monoclinic hafnium oxide (P2_1/c), Sn–Y defect pair (Sn_Hf–Y_Hf), charge +1, spin 1, about C1 symmetry, nucleus: Sn with 6 O at 2.00 to 2.13 Å, part of the defect, 4.52 Å from the atom with the most spin by DD-PBE0 on HSE06 geometries (remark: the isotropic part lacks core polarization) -> isotropic ¹¹⁹Sn hyperfine coupling constant A_iso 49.2 MHz, anisotropic ¹¹⁹Sn hyperfine coupling constant b (A∥ = a + 2b) 2.82 MHz
rutile SnO2 (P42/mnm), Ru on Sn's site, charge +1, spin 3/2, about D2h symmetry, nucleus: Sn with 6 O at 2.04 to 2.12 Å, 3.2 Å from the atom with the most spin, mean of 2 alike by HSE06 (remark: the isotropic part lacks core polarization) -> isotropic ¹¹⁹Sn hyperfine coupling constant A_iso -131 MHz, anisotropic ¹¹⁹Sn hyperfine coupling constant b (A∥ = a + 2b) -6.03 MHz
bixbyite In2O3 (Ia-3), Sn on In's site next to interstitial O, charge 0, spin 1/2, on the In site with 6 O at a mean 2.19 Å, about C1 symmetry, nucleus: Sn with 7 O at 2.04 to 2.22 Å, part of the defect, 2.04 Å from the atom with the most spin by PBEsol on HSE06 geometries (remark: this charge is never the stable one; the isotropic part lacks core polarization) -> isotropic ¹¹⁹Sn hyperfine coupling constant A_iso 220 MHz, anisotropic ¹¹⁹Sn hyperfine coupling constant b (A∥ = a + 2b) 4.63 MHz